[DFT (r2SCAN)] TiRh8Cu3Sn4 (Pm-3m): density ρ = 10.76 g/cc, formation energy with respect to competing phases = -10 meV/atom, crystal binding energy relative to isolated atoms = 5.01 eV atom⁻¹, DOS at the Fermi level = 0.25 per eV per atom
[r2SCAN+rVV10] KNaGa2Se4 (I422): lowest optic-mode frequency ω_opt,min = 56 cm^-1, maximum phonon frequency ω_max at Γ (with NAC) = 281 cm^-1, frequency of Na vibrating in phase with its periodic images = 96 cm^-1
[DFT (PBEsol)] Mg3In (I4/mmm): cell volume per atom = 22 Å3/atom
[r2SCAN+rVV10] Ti2Mo3Si3 (Cmcm): heat of formation = -0.6 eV atom⁻¹